[hybrid DFT (HSE06)] α-quartz silicon(IV) oxide [P3221], Au in an interstitial position (Au_i), spin magnetic moments of 0 and 1 μB in charge states +1 and 0, respectively (remark: one charge is never the lowest (negative U)): mass-weighted lattice relaxation ΔQ between the +1 and 0 charge states = 7.57 amu^½ Å, largest atomic displacement between the +1 and 0 charge states = 0.46 angstrom
[HISS] monoclinic hafnium(IV) oxide, As incorporated on the O sublattice (AsO), 3-fold Hf-coordinated O site, mean distance 2.08 Å, total magnetic moment 0 μB for q = +5 and 1 μB for q = +4, metastable configuration for q = +4 (remark: it has rearranged away from the named sites; one charge is never the lowest (negative U)): mass-weighted lattice relaxation ΔQ between the +5 and +4 charge states = 6.24 amu^½ Å, largest atomic displacement between the +5 and +4 charge states = 0.49 angstrom
[hybrid DFT (HSE06)] beta-trisilicon tetranitride, Ge incorporated on the N sublattice (GeN), 3-fold Si-coordinated N site, mean distance 1.73 Å, total magnetic moment 0 μB for q = +3 and 1 μB for q = +2, metastable configuration for q = +3 (remark: one charge is never the lowest (negative U)): mass-weighted lattice relaxation ΔQ between the +3 and +2 charge states = 4.86 amu^½ Å, largest atomic displacement between the +3 and +2 charge states = 0.66 angstrom
[HISS] diamond-cubic germanium, N at a substitutional site (NGe), spin magnetic moments of 1 and 0 μB in charge states 0 and -1, respectively, metastable in charge state 0: mass-weighted lattice relaxation ΔQ between the 0 and -1 charge states = 3.59 amu^½ Å, largest atomic displacement between the 0 and -1 charge states = 0.30 angstrom
[DFT (r2SCAN)] 4H-carborundum, W incorporated on the Si sublattice (WSi), at the k site of Si, total magnetic moment 1 μ_B for q = +1 and 2 μ_B for q = 0: mass-weighted lattice relaxation ΔQ between the +1 and 0 charge states = 0.70 amu^½ Å, largest atomic displacement between the +1 and 0 charge states = 0.05 angstrom
[DFT (r2SCAN)] zircon-type hafnium(IV) silicate, O vacancy (VO), spin magnetic moments of 0 and 1 μB in charge states -2 and -3, respectively (remark: the spin is unsure; a lower electronic state was found): mass-weighted lattice relaxation ΔQ between the -2 and -3 charge states = 1.80 amu^½ Å, largest atomic displacement between the -2 and -3 charge states = 0.11 angstrom
[DD-r²SCAN] m-zirconium(IV) oxide, Te incorporated on the O sublattice (TeO), O site with Zr coordination number 3 and average bond distance 2.09 Å, supercell moment 0 μB for charge 0, 1 μB for charge -1: mass-weighted lattice relaxation ΔQ between the 0 and -1 charge states = 2.02 amu^½ Å, largest atomic displacement between the 0 and -1 charge states = 0.18 angstrom
[hybrid DFT (HSE06)] oxygen vacancy near the Al2O3/Si(001) interface, in a-Al2O3 at a distance of 6.7 Å from interface 1, where the upper Si(001) surface meets Al2O3, at a position bonded to 3 Al (remark: one site in one model; a metastable level; includes a wider rearrangement of the stack; not converged with the cell's size; a lower structure may be missing; this method missed its lab check; includes rebonding): 1D configuration coordinate offset ΔQ, charge states +2/+1 = 10.0 amu^½ Å
[DFT (r2SCAN)] diamond cubic elemental silicon, Sn at a substitutional site neighboring S at a substitutional site (SnSi–SSi), spin magnetic moments of 1 and 0 μB in charge states +1 and 0, respectively: mass-weighted lattice relaxation ΔQ between the +1 and 0 charge states = 0.33 amu^½ Å, largest atomic displacement between the +1 and 0 charge states = 0.02 angstrom
[DFT (r2SCAN)] ZB gallium monoarsenide, Cr incorporated on the Ga sublattice (CrGa), spin magnetic moments of 3 and 4 μB in charge states 0 and -1, respectively: mass-weighted lattice relaxation ΔQ between the 0 and -1 charge states = 2.35 amu^½ Å, largest atomic displacement between the 0 and -1 charge states = 0.10 angstrom
[DFT (r2SCAN)] wurtzite GaN [P63mc], Au on Ga's site, net spin 1 μB at charge -1 and 0 μB at charge -2: mass-weighted lattice relaxation ΔQ between the -1 and -2 charge states = 1.53 amu^½ Å, largest atomic displacement between the -1 and -2 charge states = 0.08 angstrom
[DD-r²SCAN] CuAu-I ordered InGaAs2 [P-4m2], Ir on Ga's site, net spin 1 μB at charge +1 and 2 μB at charge 0 (remark: the spin is unsure): mass-weighted lattice relaxation ΔQ between the +1 and 0 charge states = 2.72 amu^½ Å, largest atomic displacement between the +1 and 0 charge states = 0.11 angstrom